| Crystal | Case | Theory | Remark | Result |
|---|---|---|---|---|
| Q³ α-cristobalite SiO₂(101) surface (4.9 SiOH nm⁻²) | band of the antisymmetric Si-O stretch of O bonded to two Si (2 modes per cell) at the reacting site after the step O-H* + SiPh(OMe)3 → O-SiPh(OMe)2* + MeOH, 1.6 nm² cell | rev-vdW-DF2 | not checked against measurements; the product may have lower forms | infrared band strength per cell for out-of-plane polarisation 270 km/mol |
| Si(001)-(2×1):H surface (termination intact outside the sites involved) | band of the Si-Cl stretch of Cl bonded to Si (one mode per cell) at the reacting site after the step BCl3(g) → BCl2* + Cl* (at the two atoms of one dimer (bare Si and bare Si)), 2.4 nm² cell | rev-vdW-DF2 | not checked against measurements; the product may have lower forms | infrared band strength per cell for out-of-plane polarisation 16 km/mol |
| β-Si3N4(0001) with 6.0 NH2 and 6.0 NH per nm² | band of the Si-N stretch of NH2 bonded to Si (mixed with the motion of the slab's own bonds; the higher in wavenumber of 2 such; 2 modes per cell) at the reacting site after the step Ru(chd)(CO)3 → Ru(chd)(CO)2* + CO (chd = 1,3-cyclohexadiene), 1.5 nm² cell | r2SCAN+rVV10 | not checked against measurements; the product may have lower forms | infrared band strength per cell for out-of-plane polarisation 53 km/mol |
| clean Rh(111) surface | band of the symmetric Rh-C stretch of CH3 bonded to two Rh (one mode per cell) at the reacting site before the step Me* + H* → CH4 (earlier: CH4 dissociates at a bond to H), 1.0 nm² cell | r2SCAN+rVV10 | not checked against measurements | infrared band strength per cell for out-of-plane polarisation 0.4 km/mol |
| Si₀.₅Ge₀.₅(100), with OH on each dimer's Si and H on its Ge, on alternate sides of the row | band of the symmetric Mo-O stretch of O bonded to Mo (one mode per cell) at the reacting site after the step O-H* + MoO2Cl2 → O-MoO2Cl* + HCl, 1.2 nm² cell | rev-vdW-DF2 | not checked against measurements; one random arrangement of the alloy; the product may have lower forms | infrared band strength per cell for out-of-plane polarisation 8.7 km/mol |
| amorphous InGaZnO₄ surface with 6.9 OH groups per nm² | band of the rock of CH3 bonded to C (mixed with the rock of CH2 bonded to C and O; the highest in wavenumber of 3 such; 3 modes per cell) at the reacting site after the step O-H* + Si(OEt)4 → O-Si(OEt)3* + EtOH, 1.2 nm² cell | PBEsol | not checked against measurements; one small patch, and a learned potential made the glass; the product may have lower forms; rough, from few k-points | infrared band strength per cell, summed over the two in-plane axes 210 km/mol |
| p(2×2)-O on Ir(111) at a quarter monolayer in fcc hollows | band of the bend of CH bonded to two C and Pt (mixed with the C-C stretch of CH bonded to two C and Pt; the highest in wavenumber of 6 such; one mode per cell) at the reacting site after the step Pt(MeCp)Me3 → C9H15Pt* + H* (Pt(MeCp)Me3 dissociates at a C-H bond of the ring's methyl), 1.0 nm² cell | r2SCAN+rVV10 | not checked against measurements; the product may have lower forms | infrared band strength per cell for out-of-plane polarisation 0.1 km/mol |
| clean Mo(110) surface | band of the symmetric stretch of H bonded to B and Mo (mixed with the antisymmetric stretch of H bonded to B and Mo; the highest in wavenumber of 3 such; one mode per cell) at the reacting site after the step BH3 → BH2* + H*, 1.1 nm² cell | rev-vdW-DF2 | not checked against measurements; the product may have lower forms | infrared band strength per cell for out-of-plane polarisation 0.0 km/mol |
| GaN(0001) slab with its topmost Ga atoms present as 75% Ga–NH₂ and 25% Ga–NH₃ | band of the Ga-N stretch of NH2 bonded to Ga (mixed with the torsion of NH2 bonded to Ga; 11 modes per cell), 1.0 nm² cell | PBEsol | not checked against measurements; the slab has an unscreened polarization field; rough, from few k-points | infrared band strength per cell, summed over the two in-plane axes 260 km/mol |
| bare Ru(0001) | band of the Ru-C stretch of CH bonded to two C and Ru (mixed with the skeletal bend at CH bonded to two C and Ru; one mode per cell) at the reacting site before the step C5H5* → C5H4* + H* (earlier: Cp is adsorbed alone), 1.0 nm² cell | rev-vdW-DF2 | not checked against measurements | infrared band strength per cell for out-of-plane polarisation 0.0 km/mol |
| amorphous HfO₂ surface with 6.7 OH groups per nm² | band of the bend of OH bonded to two Hf (the 3rd highest in wavenumber of 3 such; one mode per cell) at the reacting site before the step O-H* + SiMe3(NMe2) → O-SiMe3* + HNMe2, 1.2 nm² cell | PBEsol | not checked against measurements; one small patch, and a learned potential made the glass | infrared band strength per cell for out-of-plane polarisation 14 km/mol |
| hydroxylated bixbyite Y₂O₃(111) slab carrying 3.1 bridge-bonded OH per nm² | band of the bend of OH bonded to three Y (the lower in wavenumber of 2 such; one mode per cell) at the reacting site after the step O-H* + MoO2Cl2 → O-MoO2Cl* + HCl, 1.9 nm² cell | rev-vdW-DF2 | not checked against measurements; the product may have lower forms | infrared band strength per cell for out-of-plane polarisation 1.2 km/mol |